DFT results

a-InGaZnO4 obtained at a quenching rate of 270 K ps⁻¹, In atom (bonded to 5 O; to 6 O without the defect; 3.68 Å from the defect) at interstitial H (charge +1; as a hydroxyl; nearest metals Ga at 2.5 Å, In at 2.7 Å, Zn at 3.0 Å, In at 3.2 Å and Ga at 3.6 Å) by DFT (r2SCAN) (remark: such values missed their lab check, which had only other elements; a learned potential made the glass; the sign means little, as η is near 1) → quadrupole coupling C_Q of ¹¹⁵In 191 MHz, field-gradient asymmetry η 0.92